Simulation summary

compound	system	theory	remark	result
amorphous HfO2 surface with an OH density of 6.7 nm⁻²	reaction [C2H5S]* + Hf(NMe2)4 → NMe2* + [C2H5S]Hf(NMe2)3 (Hf(NMe2)4 = tetrakis(dimethylamido)hafnium) at a full inhibitor layer of ethanethiol (bound by EtSH + OH* → C2H5S* + H2O; 3.3 per nm²), less one molecule per cell,, 1.19 nm² cell	r²SCAN+rVV10	not checked against measurements; one patch of a glass that a learned potential made; the separated products may be too high	reaction energy to the fully separated products, referenced to the separated reactants 0.27 eV
Cl_O in amorphous In-Ga oxide (In:Ga = 1:2)	at an O site originally bonded to Ga at 1.83 Å, In at 2.06 Å, In at 2.15 Å, Fermi level at the conduction band minimum, against ½Cl2 and ½O2	HISS	a learned potential made the glass; not checked against measurements; one site in one model	formation energy in charge state +1 2.88 eV; formation energy in charge state -1 2.81 eV